Simulation summary

formula & space group & case & theory & remark & result \\
\hline
trigonal ditantalum nitride & #162 & vacancy-mediated migration of Zr, on Ta's site, paired with a vacancy of Ta, rich limits set by the pure elements or spontaneous vacancies, ignoring other compounds & r2SCAN & this method missed its lab check; diffusion in real samples may be far faster & Ta-rich activation energy for diffusion via equilibrium vacancies 6.17 eV; N-rich activation energy for diffusion via equilibrium vacancies 4.63 eV \\
Sn(NMe2)4 adsorbed on hydroxylated monoclinic HfO2(001), with 7.6 bridging OH per nm² & - & coverage 0.95 per nm², intact & ωB97M-V//r²SCAN+rVV10 & not checked against measurements; at best metastable, as a reacted form is lower in r2SCAN+rVV10 & binding energy to the surface (negative if bound) -2.09 eV \\
Mo_Si at the (113) twin boundary in C54 TiSi2 & - & most stable site, one solute atom per 0.72 nm², with a the shortest axis and c the longest & r2SCAN & - & solute-to-nearest-Si distance for the Mo solute 2.62 Å; solute-to-nearest-Ti distance for the Mo solute 2.64 Å; Bader charge of the Mo solute 0.09 e; V_Vor(Mo solute) 15.1 Å³ \\
W2C & P-31m & La migration by the vacancy mechanism, on W's site, paired with a vacancy of W & r2SCAN & - & Bader charge on La at the saddle point 1.16 e; m_La at the TS 0 μB; relaxation volume at the saddle point 11.0 Å³; shortest La-C interatomic distance at the saddle point 2.44 Å; shortest La-W interatomic distance at the saddle point 2.86 Å \\